Calculated properties

tetragonal Sc3Au2Ga (No. 123) | LDA | density of states within about 0.2 eV of the Fermi energy: 0.668 states/eV per atom
trigonal Co2AuCu2In (No. 156), under 4 GPa pressure | r²SCAN | density of states within about 0.2 eV of the Fermi energy: 0.721 states/eV per atom | spin polarisation near the Fermi level: -58.63 % | largest single-site spin moment (m_max): 1.494 μ_B
Cu3Au-type VPt3 | vdW-DF-cx | density of states within about 0.2 eV of the Fermi energy: 1.092 states/eV per atom | avg. Fermi velocity vF: 2.468 10⁵ m/s | spin polarisation near the Fermi level: 73.80 % | largest single-site spin moment (m_max): 1.387 μ_B [measured: VPt3 (phase not stated): ordered moment 1 μB (for V, 1.7 K, atomically ordered)]
W3MoSi2 (Fmm2), -2% uniaxial strain along [100] | r²SCAN | density of states within about 0.2 eV of the Fermi energy: 0.577 states/eV per atom | E_strain: 6.574 meV/atom | uniaxial stress σ (positive in tension): -7.166 GPa
cubic HfNi4Au (No. 216) | AM05 | density of states within about 0.2 eV of the Fermi energy: 0.636 states/eV per atom
hexagonal Mg4PtPdGe2 (No. 187) | SG4 | density of states within about 0.2 eV of the Fermi energy: 0.239 states/eV per atom
orthorhombic TaNbNi (No. 69) | PBEsol | density of states within about 0.2 eV of the Fermi energy: 1.081 states/eV per atom | shear modulus (VRH average): 76.71 GPa | VRH-averaged elastic modulus E: 206.3 GPa | ν_VRH: 0.344 | speed of sound (longitudinal, polycrystalline): 5.174 km/s | S-wave velocity of the polycrystalline material: 2.520 km/s
trigonal Cu7Au2 (No. 162) | HSE06 | density of states within about 0.2 eV of the Fermi energy: 0.204 states/eV per atom